First-principles data

r2SCAN on r2SCAN+rVV10 geometries gives a free-standing (-111) slab of monoclinic (P21/c) ZrO2 with 6 cation layers (bare, doped with 2 Sc for Zr and 1 O vacancy per 44 Å² cell, dopants in the second cation layer) (remark: not checked against measurements; includes a move of the O vacancy to the surface) a solution energy of Sc taking up bixbyite Sc2O3 and giving off monoclinic ZrO2 of 0.446 eV per Sc and a change in vacuum-level discontinuity on dopant incorporation (surface near the dopants minus remote surface) of -0.63 eV.

r2SCAN on HSE06 geometries predicts that C on N's site next to a vacancy of B in BN (F-43m) (charge 0, spin 1, about C3v symmetry, nucleus: N with 4 B at 1.56 to 1.58 Å, 2.46 Å from the atom with the most spin, mean of 6 alike) (remark: in a test radical the isotropic part was over 25% off the all-electron value) has an isotropic hyperfine parameter A_iso of ¹⁴N of 3.59 MHz and an axial part b of the ¹⁴N hyperfine interaction (A∥ = a_iso + 2b) of 1.32 MHz.

harmonic transition-state theory on RPBE//rev-vdW-DF2 predicts that SiH3Cl* → SiH2Cl* + H* on tetragonal MoSi2(112), Si-terminated, 2.4 (CH3)3CN nm⁻² precoverage (1.65 nm² cell) has a log₁₀(k_−1/s⁻¹), reverse step, per site with θ = 1 for each reacting adsorbate, T = 300 °C of 0.1 and a log₁₀ of the reaction probability per gas-surface collision at 300 °C, without blocking by the layer of -15.5.

HSE06 predicts that a defect pair of Sc incorporated on the Si sublattice and vanadium incorporated on the Si sublattice in 4H-silicon carbide (P6_3mc, hexagonal) (4H polytype, charge -1, spin 1/2, on the quasi-cubic site of Si and the quasi-cubic site of Si, about C1 symmetry, nucleus: C with 2 Si at 1.82 to 1.83 Å, 1 V at 1.88 Å and 1 Sc at 2.12 Å, 1.88 Å from the atom with the most spin) has an A_iso(¹³C) of -25.5 MHz, an anisotropic ¹³C HFC A_aniso (A∥ = A_iso + 2A_aniso) of -4.13 MHz, a spin-up minus spin-down electron count in the atom's Voronoi cell of -0.037 electrons, a site-projected net spin of s character (PAW sphere) of -0.004 electrons and a p-orbital spin population in the atom's PAW sphere of -0.031 electrons.